transition-state theory on HSE06-D3(BJ)//r2SCAN+rVV10 predicts that the etch step (*O)3SiBr + HF(g) → (*O)2SiBrF + *OH (HF breaking the Si-O back bond) on OH-terminated SiO2(101) (α-cristobalite, single silanols, 4.9 OH nm⁻²) (1.63 nm² cell) (remark: r2SCAN+rVV10 missed its lab check on barriers) has a log10 of the rate of crossing the barrier in s⁻¹ (from the gas at 1 Torr, per free site, 25 °C) of -15.4, a log10 of the rate of crossing the barrier in s⁻¹ (from the gas at 1 Torr, per free site, 250 °C) of -7.9, a log10 of the rate of crossing the barrier in s⁻¹ (from the gas at 1 Torr, per free site, 600 °C) of -3.8, a log10 of the rate constant of crossing the barrier in s⁻¹ (from the adsorbed state, 25 °C) of -14.4, a log10 of the rate constant of crossing the barrier in s⁻¹ (from the adsorbed state, 250 °C) of -3.0 and a log10 of the rate constant of crossing the barrier in s⁻¹ (from the adsorbed state, 600 °C) of 3.1.
transition-state theory on RPBE//r2SCAN+rVV10 predicts that the reaction O-TaCl4* + H2O → O-TaCl3(OH)* + HCl (co-reactant's ligand exchange; following O-H* + TaCl5 → O-TaCl4* + HCl; the grafted Ta is bonded to one O and one OH of the surface) on a-InGaZnO4 with 6.9 OH/nm² (1.16 nm² cell) (remark: r2SCAN+rVV10 missed its lab check on barriers; a higher saddle may lie on the way; one patch of a glass that a learned potential made) has a log10 of the rate of crossing the barrier in s⁻¹ (from the gas at 1 Torr, per free site, 200 °C) of -3.4, a log10 of the rate of crossing the barrier in s⁻¹ (from the gas at 1 Torr, per free site, 300 °C) of -2.4 and a log10 of the rate of crossing the barrier in s⁻¹ (from the gas at 1 Torr, per free site, 400 °C) of -1.6.
transition-state theory on rev-vdW-DF2//r2SCAN+rVV10 gives the reaction Si2H6(g) + H* → SiH3* + SiH4(g) (exchange with a surface group; the molecule's Si atom gives one of its own H atoms to the leaving group, and takes the surface's) at a surface Si atom on H-covered Si0.75Ge0.25(001)-2×1, strained to the lattice of Si (−1.0%) (2.36 nm² cell) (remark: not checked against measurements; one random arrangement of the alloy) a log10 of the rate of crossing the barrier in s⁻¹ (from the gas at 1 Torr, per free site, 400 °C) of -8.7, a log10 of the rate of crossing the barrier in s⁻¹ (from the gas at 1 Torr, per free site, 600 °C) of -6.1, a log10 of the rate of crossing the barrier in s⁻¹ (from the gas at 1 Torr, per free site, 800 °C) of -4.4, a log10 of the rate of crossing the barrier in s⁻¹ (from the gas at 1 Torr, per free site, 1000 °C) of -3.2, a log10 of the rate constant of crossing the barrier in s⁻¹ (from the adsorbed state, 400 °C) of -0.4 and a log10 of the rate constant of crossing the barrier in s⁻¹ (from the adsorbed state, 600 °C) of 2.6.
transition-state theory on HSE06-D3(BJ)//r2SCAN+rVV10 predicts that the reaction Si2H6(g) + H* → SiH3* + SiH4(g) (exchange with a surface group; the molecule's Si atom gives one of its own H atoms to the leaving group, and takes the surface's) at a surface Si atom on H-terminated Si(110) (1.25 nm² cell) (remark: not checked against measurements) has a log10 of the rate of crossing the barrier in s⁻¹ (from the gas at 1 Torr, per free site, 400 °C) of -8.3, a log10 of the rate of crossing the barrier in s⁻¹ (from the gas at 1 Torr, per free site, 600 °C) of -5.6, a log10 of the rate of crossing the barrier in s⁻¹ (from the gas at 1 Torr, per free site, 800 °C) of -3.9, a log10 of the rate of crossing the barrier in s⁻¹ (from the gas at 1 Torr, per free site, 1000 °C) of -2.7, a log10 of the rate constant of crossing the barrier in s⁻¹ (from the adsorbed state, 400 °C) of -0.9 and a log10 of the rate constant of crossing the barrier in s⁻¹ (from the adsorbed state, 600 °C) of 2.1.
transition-state theory on RPBE//r2SCAN+rVV10 gives the etch step (*Ge)2(*GeF)GeF + HF(g) → (*Ge)(*GeF)GeF2 + *GeH (HF breaking the Ge-Ge back bond) on fluorine-passivated Ge(100)-2×1 surface with one fluorine atom on each dimer atom (1.28 nm² cell) (remark: r2SCAN+rVV10 missed its lab check on barriers) a log10 of the rate of crossing the barrier in s⁻¹ (from the gas at 1 Torr, per free site, 25 °C) of -21.7, a log10 of the rate of crossing the barrier in s⁻¹ (from the gas at 1 Torr, per free site, 250 °C) of -11.1 and a log10 of the rate of crossing the barrier in s⁻¹ (from the gas at 1 Torr, per free site, 600 °C) of -5.3.
transition-state theory on r2SCAN+rVV10 predicts that the reaction PH3(g) → PH2* + H* (dissociative adsorption) at neighbouring atoms of two dimers in one row (bare Ge and bare Ge) on clean Si(001)-2×1 (2.36 nm² cell) (remark: this method missed its lab check on barriers; a higher saddle may lie on the way; the path was followed in a higher electronic state) has a log10 of the rate of crossing the barrier in s⁻¹ (from the gas at 1 Torr, per free site, 400 °C) of 3.9, a log10 of the rate of crossing the barrier in s⁻¹ (from the gas at 1 Torr, per free site, 600 °C) of 3.6, a log10 of the rate of crossing the barrier in s⁻¹ (from the gas at 1 Torr, per free site, 800 °C) of 3.4 and a log10 of the rate of crossing the barrier in s⁻¹ (from the gas at 1 Torr, per free site, 1000 °C) of 3.4.
transition-state theory on HSE06-D3(BJ)//r2SCAN+rVV10 gives the reaction SiCl2(g) + CH3* → CH2(SiHCl2)* (insertion in a surface bond) at a surface C atom at a step's edge on stepped (0001) surface of 4H-SiC (bilayer step height), all other surface sites capped by H (a neighbouring C bears H, 2.62 nm² cell) (remark: not checked against measurements) a log10 of the rate of crossing the barrier in s⁻¹ (from the gas at 1 Torr, per free site, 1100 °C) of -3.9, a log10 of the rate of crossing the barrier in s⁻¹ (from the gas at 1 Torr, per free site, 1350 °C) of -2.9, a log10 of the rate of crossing the barrier in s⁻¹ (from the gas at 1 Torr, per free site, 1600 °C) of -2.1, a log10 of the rate constant of crossing the barrier in s⁻¹ (from the adsorbed state, 1100 °C) of 4.9, a log10 of the rate constant of crossing the barrier in s⁻¹ (from the adsorbed state, 1350 °C) of 6.1 and a log10 of the rate constant of crossing the barrier in s⁻¹ (from the adsorbed state, 1600 °C) of 7.0.
transition-state theory on rev-vdW-DF2//r2SCAN+rVV10 gives the ligand transfer F* + Al(CH3)3 → CH3* + AlF(CH3)2, which hands CH3 to a top Y atom (originally bonded to 8 F) on YF3(010) slab (1.66 nm² cell) (remark: r2SCAN+rVV10 missed its lab check on barriers; a higher saddle may lie on the way; a lower path may exist; the products lie above the transition state; the saddle may be that of another motion) a log10 of the rate of crossing the barrier in s⁻¹ (from the gas at 1 Torr, per free site, 150 °C) of -2.3, a log10 of the rate of crossing the barrier in s⁻¹ (from the gas at 1 Torr, per free site, 250 °C) of -1.8, a log10 of the rate of crossing the barrier in s⁻¹ (from the gas at 1 Torr, per free site, 350 °C) of -1.5, a log10 of the rate constant of crossing the barrier in s⁻¹ (from the adsorbed state, 150 °C) of 0.6, a log10 of the rate constant of crossing the barrier in s⁻¹ (from the adsorbed state, 250 °C) of 3.0 and a log10 of the rate constant of crossing the barrier in s⁻¹ (from the adsorbed state, 350 °C) of 4.6.
transition-state theory on HSE06-D3(BJ)//r2SCAN+rVV10 gives the etch step NF3(g) → 3 F (each on 1 Ga) + N (on 1 N), which frees N2 (NF3 breaking its N-F bond) on clean GaN(10-10) surface (0.99 nm² cell) (remark: not checked against measurements) a log10 of the rate of crossing the barrier in s⁻¹ (from the gas at 1 Torr, per free site, 25 °C) of 0.2, a log10 of the rate of crossing the barrier in s⁻¹ (from the gas at 1 Torr, per free site, 250 °C) of 1.1, a log10 of the rate of crossing the barrier in s⁻¹ (from the gas at 1 Torr, per free site, 600 °C) of 1.9, a log10 of the rate constant of crossing the barrier in s⁻¹ (from the adsorbed state, 25 °C) of 6.7, a log10 of the rate constant of crossing the barrier in s⁻¹ (from the adsorbed state, 250 °C) of 9.4 and a log10 of the rate constant of crossing the barrier in s⁻¹ (from the adsorbed state, 600 °C) of 11.0.
transition-state theory on RPBE//r2SCAN+rVV10 predicts that the reaction N-SiH(NMe2)2* + NH3 → N-SiH(NH2)(NMe2)* + HNMe2 (co-reactant's ligand exchange; following N-H* + SiH(NMe2)3 → N-SiH(NMe2)2* + HNMe2; the grafted Si is bonded to one NH of the surface) on β-Si3N4(0001), surface coverage 6.0 NH2 nm⁻² and 6.0 NH nm⁻² (1.50 nm² cell) (remark: r2SCAN+rVV10 missed its lab check on barriers) has a log10 of the rate of crossing the barrier in s⁻¹ (from the gas at 1 Torr, per free site, 100 °C) of -22.7, a log10 of the rate of crossing the barrier in s⁻¹ (from the gas at 1 Torr, per free site, 200 °C) of -17.7, a log10 of the rate of crossing the barrier in s⁻¹ (from the gas at 1 Torr, per free site, 300 °C) of -14.3 and a log10 of the rate of crossing the barrier in s⁻¹ (from the gas at 1 Torr, per free site, 400 °C) of -12.0.
transition-state theory on RPBE//r2SCAN+rVV10 gives the ligand transfer F* + SiCl4 → Cl* + SiFCl3, which hands Cl to the added Hf atom (originally bonded to 6 F) on HfF4 (100) with one HfF4 unit added (1.52 nm² cell) (remark: r2SCAN+rVV10 missed its lab check on barriers) a log10 of the rate of crossing the barrier in s⁻¹ (from the gas at 1 Torr, per free site, 150 °C) of -14.1, a log10 of the rate of crossing the barrier in s⁻¹ (from the gas at 1 Torr, per free site, 250 °C) of -11.4 and a log10 of the rate of crossing the barrier in s⁻¹ (from the gas at 1 Torr, per free site, 350 °C) of -9.6.
transition-state theory on RPBE//r2SCAN+rVV10 predicts that the etch step CH3Cl(g) → CH3 (on 1 O) + Cl (on 1 Ti) (CH3Cl breaking its C-Cl bond) on clean anatase TiO2(001) (1.28 nm² cell) (remark: not checked against measurements) has a log10 of the rate of crossing the barrier in s⁻¹ (from the gas at 1 Torr, per free site, 25 °C) of -15.4, a log10 of the rate of crossing the barrier in s⁻¹ (from the gas at 1 Torr, per free site, 250 °C) of -8.1 and a log10 of the rate of crossing the barrier in s⁻¹ (from the gas at 1 Torr, per free site, 600 °C) of -4.0.
transition-state theory on RPBE//r2SCAN+rVV10 predicts that the reaction AsH3(g) → AsH2* + H* (dissociative adsorption; AsH2 goes to the Ga atom and H to the As atom) at two top atoms that surface each other across a trough (bare Ga and bare As) on GaAs(110) surface without adsorbates (1.35 nm² cell) (remark: r2SCAN+rVV10 missed its lab check on barriers) has a log10 of the rate of crossing the barrier in s⁻¹ (from the gas at 1 Torr, per free site, 400 °C) of -1.1, a log10 of the rate of crossing the barrier in s⁻¹ (from the gas at 1 Torr, per free site, 550 °C) of -0.4 and a log10 of the rate of crossing the barrier in s⁻¹ (from the gas at 1 Torr, per free site, 700 °C) of 0.1.
transition-state theory on HSE06-D3(BJ)//r2SCAN+rVV10 predicts that the reaction SiH3CH3(g) → SiH2CH3* + H* (dissociative adsorption; SiH2CH3 goes to the Ga atom and H to the Ge atom) at the two atoms of one dimer (bare Ge and bare Ga) on clean germanium (001) surface with a 2×1 reconstruction (2.56 nm² cell) (remark: r2SCAN+rVV10 missed its lab check on barriers; one fragment hasn't reached its own site) has a log10 of the rate of crossing the barrier in s⁻¹ (from the gas at 1 Torr, per free site, 300 °C) of 0.0, a log10 of the rate of crossing the barrier in s⁻¹ (from the gas at 1 Torr, per free site, 400 °C) of 0.3, a log10 of the rate of crossing the barrier in s⁻¹ (from the gas at 1 Torr, per free site, 500 °C) of 0.5, a log10 of the rate constant of crossing the barrier in s⁻¹ (from the adsorbed state, 300 °C) of 5.7, a log10 of the rate constant of crossing the barrier in s⁻¹ (from the adsorbed state, 400 °C) of 6.7 and a log10 of the rate constant of crossing the barrier in s⁻¹ (from the adsorbed state, 500 °C) of 7.4.
transition-state theory on RPBE//r2SCAN+rVV10 predicts that the etch step *NH + HCl(g) → Cl (on 1 Ti) + *NH-H (HCl splitting its H-Cl bond; once the site has reacted with 1 HCl) on clean TiN(100) (1.16 nm² cell) (remark: not checked against measurements; a barrierless path may exist) has a log10 of the rate of crossing the barrier in s⁻¹ (from the gas at 1 Torr, per free site, 25 °C) of -3.8, a log10 of the rate of crossing the barrier in s⁻¹ (from the gas at 1 Torr, per free site, 250 °C) of -1.0 and a log10 of the rate of crossing the barrier in s⁻¹ (from the gas at 1 Torr, per free site, 600 °C) of 0.6.
transition-state theory on r2SCAN+rVV10 predicts that the etch step CF4(g) → CF3 (on 1 Ni and 1 O) + F (on 1 Ni) (CF4 breaking its C-F bond) on bare NiO(100) (1.38 nm² cell) (remark: not checked against measurements; its electronic state is in doubt; no Hubbard U) has a log10 of the rate of crossing the barrier in s⁻¹ (from the gas at 1 Torr, per free site, 25 °C) of -33.5, a log10 of the rate of crossing the barrier in s⁻¹ (from the gas at 1 Torr, per free site, 250 °C) of -17.7, a log10 of the rate of crossing the barrier in s⁻¹ (from the gas at 1 Torr, per free site, 600 °C) of -9.1, a log10 of the rate constant of crossing the barrier in s⁻¹ (from the adsorbed state, 25 °C) of -28.3, a log10 of the rate constant of crossing the barrier in s⁻¹ (from the adsorbed state, 250 °C) of -10.5 and a log10 of the rate constant of crossing the barrier in s⁻¹ (from the adsorbed state, 600 °C) of -1.0.